DFT results

formula & system & method & ground-state partial charge on boron from Bader analysis [e] \\
\hline
periclase (magnesium oxide) & pair made of a N-for-O substitution and a B-for-Mg substitution, charge 0, atom: B with 1 N at 1.41 Å, 2 O at 1.47 Å and 3 Mg at 2.35 to 2.45 Å, part of the defect & r2SCAN & 2.24 \\